Simulation summary

hydroxylated ($\bar{1}$11) face of monoclinic-phase HfO$_{2}$ bearing 2.3 terminal and 2.3 bridging OH groups per square nanometer, O atom (in GaHO; bonded to H and Ga, and to Hf of the surface) of the adsorbed product of the step O-H* + O-Ga(OH)2* → (O)2Ga(OH)* + H2O (earlier: GaMe3 binds at O-H and loses Me as CH4, then H2O replaces the grafted group's Me with OH, releasing CH4 (twice)), coverage 0.76 per nm²
functional: HSE06 ΔSCF on r2SCAN+rVV10 geometries
remark: its lab check passed, but had no case like this; the product may have lower forms
core-level O 1s binding energy (from the vacuum level of the adsorbate-free surface, calibrated to one measured line): 537.38 eV
core-level O 1s binding-energy shift (relative to the substrate's own line): 2.18 eV

bare GaN(10-10), ordered monolayer of the carboxylic acid C7HF5O2 (R-COOH → RCOO* + H*, R = pentafluorophenyl, H* on a surface anion), 4.06 molecules per nm², 2 per cell
functional: BEEF-vdW on rev-vdW-DF2 geometries
remark: not checked against measurements
reaction energy per molecule (from the uncoated surface and the gas, negative if favourable): -3.37 eV

tetragonal Hf$_{0.5}$Zr$_{0.5}$O$_{2}$ in P42/nmc with La at 6.25% and Y at 6.25% of the cation sites and O vacancies at 3.12% of the O sites for charge neutrality, stress-free, one quasi-random Hf14Zr14La2Y2O62 cell
functional: r2SCAN
remark: the same calculation in r2SCAN+rVV10 missed its lab check; the tetragonal cell is distorted, and is tetragonal only on average
mean static permittivity (at fixed strain): 40.3
lowest principal static permittivity (at fixed strain): 25.4
middle principal static permittivity (at fixed strain): 42.6
highest principal static permittivity (at fixed strain): 52.9

Sb-substituted Ge dangling-bond site (two Ge and one O back-bonds) near the Al$_{2}$O$_{3}$/Ge(001) interface, 0.8 Å into the Ge from interface 1, the upper (001) face of Ge against Al2O3
functional: HSE06
remark: one site in one model; one charge is only metastable; this method missed its lab check
transition level above valence band of Ge (-1/-2): 0.70 eV

iridium(IV) oxide (P4$_{2}$/mnm, tetragonal), cleavage along the (100) plane, rutile-type structure, cut between atomic planes 0.53 Å apart, with O outermost on both sides
functional: r2SCAN
remark: not checked against measurements; r2SCAN probably overstates the clean faces' magnetism
relaxed work of separation (both faces together, in the 1×1 cell): 4.69 J/m²
rigid work of separation (both faces together, unrelaxed): 5.05 J/m²
peak traction (in rigid separation): 42.9 GPa
opening at the peak traction: 0.45 Å
rigid work of separation per broken bond: 2.23 eV

Si$_{3}$Ge:Ga (P-4m2, [Ga] = 1.9×10²⁰ cm⁻³, 0.521% of Si sites), ordered alloy, periodic array of neutral dopants, site beside 2 Si and 2 Ge, at the undoped r2SCAN lattice, site symmetry mm2, no spin-orbit coupling
functional: LAK on r2SCAN geometries
remark: not checked against measurements; another form is close in energy, and other methods may prefer it
Fermi level below the valence band edge (undoped host with as many holes in jellium): 0.120 eV

non-crystalline In–Ga–Zn oxide with [In]:[Ga]:[Zn] = 4:1:1, O atom (bonded to 3 In and 1 Zn at 2.02 to 2.39 Å), defect-free, quenched sample 6
functional: HSE06 on r2SCAN geometries
remark: such values missed their lab check; a learned potential made the glass
quadrupole coupling C_Q of ¹⁷O: -3.39 MHz

α-aluminum(III) oxide (R$\bar{3}$c, rhombohedral), O-site As, neutral, 1 unpaired electron, averaged over directions
functional: PBEsol (partly with r2SCAN force constants) + T-matrix and Boltzmann transport
remark: the same calculation in r2SCAN missed its lab check; leaves out scattering by the defect's spin or reorientation
threshold defect concentration (lowering the lattice thermal conductivity at 300 K by 10%): 1.6e+19 cm⁻³
threshold defect concentration (lowering the lattice thermal conductivity at 300 K by 50%): 2.6e+20 cm⁻³

ZB gallium monoarsenide, Ga-site Ta, charge +2, no free-carrier scattering, 1e20 defects/cm³
functional: HSE06 (partly with r2SCAN force constants) + T-matrix and Boltzmann transport
remark: the same calculation in r2SCAN missed its lab check on dopants that give free carriers; the defect's scattering is probably a little low; from a small supercell, whose images affect the defect strongly
lattice thermal conductivity at 300 K (free paths limited by boundaries to 20 nm): 4.92 W/(m K)
lattice thermal conductivity at 300 K (free paths limited by boundaries to 100 nm): 8.74 W/(m K)
lattice thermal conductivity at 300 K (free paths limited by boundaries to 1000 nm): 14.1 W/(m K)

anion-substituted WZ GaN ([P] = 2.08% of anions), stress-free, Ga48PN47 cell
functional: r2SCAN
remark: not checked against measurements
lattice constant a: 3.197 Å
lattice constant c: 5.209 Å

the reaction HCOOH* → HCOO* + H* on Ru(10-15) precovered with 1.8 (Cp) per nm², 1.69 nm² cell
functional: harmonic transition-state theory on RPBE//rev-vdW-DF2
log10 of the forward rate constant in s⁻¹ (200 °C): 11.6
log10 of the forward rate constant in s⁻¹ (300 °C): 12.1
log10 of the forward rate constant in s⁻¹ (400 °C): 12.4
log10 of the backward rate constant in s⁻¹ (300 °C, per site at unit coverages): -1.1

clean amorphous InGaZnO$_{4}$ surface, one impact of a neutral 15 eV Ar atom, incident along the normal, on a line that passes 0.86 Å from O 2.0 Å below the top and 1.02 Å from Zn 2.0 Å below the top, slab at 0 K
functional: r2SCAN molecular dynamics
remark: one trajectory, not a mean; a learned potential made the glass
greatest depth of the Ar (below the host's highest atom, negative above it): 0.89 Å
closest approach of the projectile to any Ga atom: 2.84 Å
closest approach of the projectile to any O atom: 1.88 Å
closest approach of the projectile to any Zn atom: 1.66 Å

Fe on Mo's site beside a vacancy of Te in free-standing monolayer 2H-MoTe2
functional: HSE06
remark: not checked against measurements
binding energy (positive if they attract) (between neutral defects): 1.32 eV

Cl substituting for Co at the coincidence interface of B20 CoSi(001) with bcc Ta(110), one solute atom per 1.15 nm², matched at 6:15 surface cells, rotated by 1°, Ta strained by 2.7% and -3.2%
functional: r2SCAN
remark: this method missed its lab check; an idealized interface, with no sites tried inside the Ta; r2SCAN probably overstates its magnetism; the host has moments that may be an artifact; the interface was relaxed in a higher electronic state; the conductor would break within itself first
Rice-Wang change in the work of separation per solute atom (negative if embrittling) (solute on the Ta fracture surface): -4.80 eV
change in the work of separation per area (solute on the Ta fracture surface): -0.67 J/m²

non-crystalline In–Ga–Zn oxide with [In]:[Ga]:[Zn] = 2:1:3, Zn atom (bonded to 4 O; 1.77 Å from the defect) at an O vacancy (charge +2; the missing O was bonded to 2 In and 2 Zn; nearest metals Zn at 1.8 Å, In at 2.6 Å, Zn at 2.6 Å, In at 2.7 Å and In at 3.4 Å)
functional: r2SCAN
remark: not checked against measurements; a learned potential made the glass; includes a lasting rearrangement of the glass; without the cell's charged background, about 0.2 eV higher per unit of positive charge; with the core hole its sign may differ
initial-state Zn 1s binding-energy shift (relative to its element's mean in the defect-free film): 0.23 eV
initial-state Zn 1s binding-energy shift (relative to the same atom without the defect): 0.03 eV

hafnium(IV) silicate (I4$_{1}$/amd, tetragonal), F–vacancy complex (F$_{O}$–V$_{O}$), charge -2, spin 1/2, about Cs symmetry, nucleus: Si with 4 O at 1.64 to 1.70 Å, 2.74 Å from the atom with the most spin
functional: HSE06
remark: the isotropic part lacks core polarization
isotropic ²⁹Si hyperfine coupling a: 7.12 MHz
axial ²⁹Si hyperfine coupling b (A∥ = a + 2b): 0.75 MHz

reaction SiH3SiH2* → SiH3* + SiH2* on Ni-terminated δ-Ni2Si(100) (axes b < a < c) precovered with 13.4 Si per nm², 1.05 nm² cell
functional: harmonic transition-state theory on r2SCAN+rVV10//rev-vdW-DF2
remark: the same calculation in rev-vdW-DF2 missed its lab check on clean surfaces' barriers; the surface itself rearranges
log10 of the forward rate constant in s⁻¹ (200 °C): -3.9
log10 of the forward rate constant in s⁻¹ (300 °C): -1.0
log10 of the forward rate constant in s⁻¹ (400 °C): 1.0
log10 of the backward rate constant in s⁻¹ (300 °C, per site at unit coverages): -5.3

cubic Sc2O3 (Ia-3), Fe migration by the vacancy mechanism, path: the lowest for long-range travel, on Sc's site, paired with a vacancy of Sc, charge -3
functional: PBEsol
remark: not checked against measurements
migration barrier: 2.25 eV

bare Ir(111), band of the scissor of CH2 bonded to two Ir (one mode per cell) at the reacting site after the step Me* → CH2* + H* (earlier: Me is adsorbed alone), 1.0 nm² cell
functional: r2SCAN+rVV10
remark: not checked against measurements; other bonds also changed, which the equation doesn't show; the product may have lower forms
infrared intensity (per cell, field normal to the surface): 2.8 km/mol

β-Si$_{3}$N$_{4}$(0001) with 6.0 OH/nm² and 6.0 NH/nm², band of the bend of NH bonded to two Si (the higher in wavenumber of 2 such; 2 modes per cell) at the reacting site before the step O-H* + HfCl4 → O-HfCl3* + HCl, 1.5 nm² cell
functional: HSE06-D3(BJ)
remark: such values missed their lab check in r2SCAN+rVV10
harmonic wavenumber (intensity-weighted mean): 1205 cm-1

bare hexagonal La2O3(0001), surface O atom (bonded to 3 La, and to Si of the adsorbate; 0.5 Å above the adsorbate-free surface's top heavy atom) beside reacted SiH2Cl2 (split into ClH2Si (on La and O) and Cl (on La)), coverage 0.83 per nm²
functional: r2SCAN on r2SCAN+rVV10 geometries
remark: other products may be lower; a little less sure, as it converged slowly
Bader charge of O (with the core hole, counting its charge): -0.92 e

zinc-blende indium monophosphide (F$\bar{4}$3m, cubic), Be–vacancy complex (Be$_{In}$–V$_{P}$), charge 0, atom: Be with 3 P at 2.14 Å, part of the defect
functional: r2SCAN ΔSCF
remark: such values missed their lab check, which had only other elements; one k-point can split like atoms by about 0.3 eV; functionals differ on Be's initial-state shifts
initial-state part of the Be 1s shift (relative to Be on In's site at charge -1): 0.40 eV
final-state (screening) part of the Be 1s shift (relative to Be on In's site at charge -1): 0.18 eV

aqueous SiH$_{2}$(OH)-H + H2O reaction (Si-H cleavage), 3 further explicit waters, in pure water, associative path
functional: ωB97M-V/SMD//B3LYP-D4
remark: this method missed its lab check
gas-phase electronic part of the Gibbs energy barrier at 25 °C: 55.8 kJ/mol
continuum solvation part of the Gibbs energy barrier at 25 °C: 8.8 kJ/mol
zero-point part of the Gibbs energy barrier at 25 °C: 2.1 kJ/mol
thermal enthalpy part of the Gibbs energy barrier at 25 °C: -5.3 kJ/mol
entropic (-TΔS) part of the Gibbs energy barrier at 25 °C: 47.1 kJ/mol

amorphous indium-gallium oxide (3:1 In:Ga), Ga atom (bonded to 4 O; 3.73 Å from the defect) at an O vacancy holding two H (charge 0; as two H on metals; the missing O was bonded to 2 In and 2 Ga; nearest metals Ga at 1.8 Å, In at 2.3 Å, Ga at 2.5 Å, In at 2.6 Å and Ga at 3.5 Å)
functional: r2SCAN
remark: such values missed their lab check; a learned potential made the glass
quadrupole coupling C_Q of ⁷¹Ga: -10.9 MHz
field-gradient asymmetry η: 0.47

bcc W Σ5 (210)[001] symmetrical tilt grain boundary with Mg impurity, substituting for W 1.6 Å from the boundary plane, one solute atom per 0.90 nm²
functional: r2SCAN
remark: this method missed its lab check
segregation energy from a substitutional site in bulk W (negative if bound): -0.70 eV

AuAl2 (Fm-3m), free-standing 1.7 nm thick (110) film, 8 atomic layers, 300 K, current along [1-10]
functional: RPBE on rescaled r2SCAN geometries
remark: not checked against measurements
ballistic conductance per width: 14.8 G₀/nm
ballistic conductance per cross-sectional area: 0.664 ×10¹⁵ S/m²
ratio to the bulk's ballistic conductance per area: 0.950
ratio to the bulk's conductivity (at the same constant relaxation time): 0.785

Nb–N bond cleavage in NbO(OH)2-NHNbO(OH)2 (a cluster model of an oxidized niobium nitride surface) by HF2⁻ in aqueous solution, 3 additional explicit H₂O, etchant at 1 mol L⁻¹, path starting with binding of the new group at the metal center
functional: ωB97M-V/SMD//B3LYP-D4
remark: this method missed its lab check; includes the metal's uptake of water; the metal may hold too few waters; forms with a further bridge, which can be much lower, were left out
Gibbs energy of the reactant complex relative to the separated reactants (25 °C): -78.3 kJ/mol
Gibbs energy of the first transition state relative to the separated reactants (Nb-F forms, 25 °C): -60.2 kJ/mol
Gibbs energy of the second intermediate relative to the separated reactants (with the bond whole and a new group other than water on the metal, 25 °C): -134.9 kJ/mol
Gibbs energy of the product complex relative to the separated reactants (25 °C): -184.7 kJ/mol

a-SiO$_{2}$ surface, OH coverage 4.1 nm⁻², etch step (*O)2SiF2 + HF(g) + NH3(g) → (*O)SiF3 + *OH + NH3(g) (HF breaking the Si-O back bond, with NH3 as the proton's relay; once the site has reacted with 1 HF), at a site where one Si atom starts bonded to F at 1.57, F at 1.57, O at 1.61, O at 1.61 Å, 1.45 nm² cell
functional: transition-state theory on HSE06-D3(BJ)//r2SCAN+rVV10
remark: r2SCAN+rVV10 missed its lab check on barriers; one patch of a glass that a learned potential made; one site of one small amorphous model; the products lie above the transition state; the surface is metastable, as it has a lower form
log10 of the rate constant of crossing the barrier in s⁻¹ (from the adsorbed state, 25 °C): 0.7
log10 of the rate constant of crossing the barrier in s⁻¹ (from the adsorbed state, 250 °C): 6.0
log10 of the rate constant of crossing the barrier in s⁻¹ (from the adsorbed state, 600 °C): 8.8

amorphous Ga-Zn oxide (Ga:Zn = 1:5), O atom (bonded to 2 Ga and 2 Zn; 2.86 Å from the defect) at an O vacancy holding one H (charge -1; as H on metal; the missing O was bonded to 2 Ga and 1 Zn; nearest metals Ga at 1.6 Å, Zn at 2.0 Å, Ga at 2.9 Å, Zn at 3.0 Å and Zn at 3.3 Å)
functional: LAK on r2SCAN geometries
remark: such values missed their lab check; a learned potential made the glass; metals trap two of the electrons, and in HSE06 such forms are almost never as stable as charge +1
quadrupole coupling C_Q of ¹⁷O: 3.94 MHz

added Au atom in a-SiN:H (H content 20 at.%), Fermi level at mid-gap
functional: r2SCAN
remark: not checked against measurements; the glass is a bond-switching model; no lower charge was tried
most stable charge state: -1 e

non-crystalline In–Ga–Zn oxide with [In]:[Ga]:[Zn] = 1:4:1, O atom (neighbours Ga at 1.84 Å (which has 4 O), Ga at 1.89 Å (4 O), Ga at 2.15 Å (3 O); 3.27 Å from the defect) at an O vacancy holding one H (charge -1; as H on metal; the missing O was bonded to 1 In and 2 Ga; nearest metals In at 1.7 Å, Ga at 1.9 Å, Ga at 1.9 Å, Ga at 3.2 Å and Ga at 3.6 Å)
functional: r2SCAN
remark: such values missed their lab check; a learned potential made the glass; metals trap two of the electrons, and in HSE06 such forms are almost never as stable as charge +1
quadrupole coupling C_Q of ¹⁷O: 4.99 MHz
field-gradient asymmetry η: 0.65

Si-site vacancy in the interface region of Al$_{2}$O$_{3}$ on a 4H-SiC(0001) substrate, 3.3 Å into the 4H-SiC from interface 1, the Si face, (0001), of 4H-SiC against Al2O3, at a site bonded to 4 C
functional: r2SCAN
remark: one site in one model; one charge is only metastable; the same calculation in HSE06 missed its lab check
transition level above valence band of 4H-SiC (-3/-4): 2.90 eV